PBE0-1/3 predicts that Br2S2Zr (C2/m) (+2% biaxial strain in the (001) plane, other dimensions held) has a calculated energy band gap of 3.7 eV.